Calculations on the Al$_4$PtSi (10$\bar{1}$0) surface (R$\bar{3}$m) (6.1 Å film) with r2SCAN yield a ⟨d$_{NN}$⟩ of 2.490 angstrom, a separation of the film's two opposite outermost atomic planes of 4.761 angstrom and a minimum atomic pair distance r$_{min}$ of 2.445 angstrom.
Calculations on the FeMnS$_3$ (010) surface (P2$_1$/m) (4.8 Å film) with PBEsol (remark: doubtful) yield a ⟨d$_{NN}$⟩ of 2.125 angstrom, a separation of the film's two opposite outermost atomic planes of 3.967 angstrom and a minimum atomic pair distance r$_{min}$ of 2.082 angstrom.